Computed values

With DFT-PBEsol, we obtain for Sc2GeO4 (Fd-3m) (remark: doubtful: the cell is unstable against strain in DFT) a bulk modulus K of 141 GPa. Calculations on Ru2Co4Ni (R3m, rhombohedral) with DFT-PBEsol yield a volume per atom of 11.4 Å³/atom. Calculations on MgPd5Cd2 (I4/mmm, tetragonal) with DFT (LDA) yield a calculated bandgap of 0.00 eV. Calculations on ordered Mg0.5Cd0.5Cu2O3 (Pmm2, orthorhombic) with DFT-r2SCAN yield a crystallographic density D_x of 6.256 g cm⁻³, an average nearest-neighbor distance of 1.944 Å, an a of 4.000 Å, a unit-cell parameter b of 9.795 Å, a c of 3.299 Å and an average distance from the Mg site to its 6 nearest neighbors of 2.129 Å. With r2SCAN+D3(BJ), we obtain for Ag2SnCl6 (R-3, rhombohedral) (biaxially strained by -3% in the (0001) plane, cell otherwise fixed) a strain energy of 11.18 meV per atom and an average of the two in-plane principal stresses (tension taken as positive) of -2.452 GPa. Calculations on AgCu3In3 (I4mm) with optB88-vdW (remark: doubtful: it includes the strain energy of another functional's geometry) yield a formation energy per atom of 0.12 eV/atom. With PBEsol+DMFT, we obtain for Ru3Rh2NiAl2 (P4/mmm, tetragonal) a maximum dynamically screened moment of a d shell in the paramagnetic state of 0.180 μ_B, a highest instantaneous on-site magnetic moment of the d electrons of 1.633 μ_B and a quasiparticle mass enhancement 1/Z of 1.225. Calculations on ordered Ta0.5Nb0.5Rh3 (P4/mmm, tetragonal) with DFT-r2SCAN yield a reflectivity R(λ = 589 nm) of 63.41 %, a 589 nm extinction coefficient of 4.321 and a refractive index at a wavelength of 193 nm of 0.901. With PET-OMat-S (machine-learned potential), we obtain for NpPSe (P4/nmm, tetragonal) a bulk modulus K of 73 GPa. Calculations on Hf2Nb2WC5 (R3m, rhombohedral) (under an applied pressure of 6 GPa) with DFT-r2SCAN yield a change in cell volume of -1.919 %. With PET-OMAD-S+D3(BJ) (machine-learned potential), we obtain for SiHBr3 (P63, hexagonal) (under an applied pressure of 8 GPa) a volume per atom of 19.4 Å³/atom. Calculations on MnPtCu2 (P4/mmm, tetragonal) (under an applied pressure of 2.5 GPa) with optB88-vdW yield a near-Fermi-level density of states (DOS, window half-width ≈ 0.2 eV) of 0.426 states/eV per atom, a mean Fermi velocity ⟨v_F⟩ of 4.604 10⁵ m/s, a spin polarization P close to the Fermi level of -44.33 % and a highest spin moment of any atom of 3.781 μ_B. Calculations on LN-type ZnSnO3 (biaxially strained by +1.5% in the (11-20) plane, cell otherwise fixed) with DFT-PBEsol yield a calculated direct band gap of 0.989 eV. As measured, unstrained ZnSnO3 (R3c) has a band gap of 3.4 eV. With PET-OMat-S+D3(BJ) (machine-learned potential), we obtain for Cd5ZnSTe5 (P3m1, trigonal) a formation energy per atom of -0.38 eV/atom. Calculations on Pt5Ni4Au (P4/mmm) with PET-OMat-S (machine-learned potential) yield a lowest optical phonon frequency at Γ (imaginary shown as negative) of 34.73 cm⁻¹. Calculations on weberite-type La3NbO7 (Pnma, orthorhombic) with DFT-r2SCAN yield a calculated bandgap of 3.46 eV. Experiment gives La3NbO7 (phase not stated) a band gap of 3.9 eV (powder). With DFT-r2SCAN, we obtain for Cd2SiO4 (Pbam, orthorhombic) a calculated direct band gap of 1.599 eV. With DFT-PBEsol, we obtain for Y2AsSb (P-6m2) a near-Fermi-level density of states (DOS, window half-width ≈ 0.4 eV) of 0.221 states/eV per atom and a total-energy difference E − E(ordered P63/mmc) of 36.12 meV per atom. Calculations on beta-oxygen (O) (-2% (0001) biaxial strain) with HSEsol yield a highest spin moment of any atom of 0.830 μ_B. With DFT-HSE06, we obtain for Lu2OS2 (P21/c) a crystallographic density D_x of 7.779 g cm⁻³, an average nearest-neighbor distance of 2.406 Å, an a of 8.148 Å, a unit-cell parameter b of 6.756 Å, a c of 6.763 Å and an interaxial angle β in the conventional cell of 99.47 °. Calculations on ordered W0.5Mo2.5Al (P-4m2, tetragonal) with DFT-r2SCAN yield an a of 4.940 Å, a c of 4.972 Å, a crystallographic density D_x of 9.820 g cm⁻³ and an average nearest-neighbor distance of 2.546 Å. With DFT-r2SCAN, we obtain for Ga2Al2NAs3 (Cm) a crystallographic density D_x of 4.700 g cm⁻³, an average nearest-neighbor distance of 2.189 Å, an a of 12.55 Å, a unit-cell parameter b of 3.775 Å, a c of 6.558 Å and an interaxial angle β in the conventional cell of 100.7 °. Calculations on Hf2Mn3Co (R-3m, rhombohedral) with DFT-r2SCAN yield a calculated bandgap of 0.00 eV. With MACE-MPA-0 (machine-learned potential), we obtain for Ta2MnFeIr2Al2 (P-4m2) a volume per atom of 14.1 Å³/atom.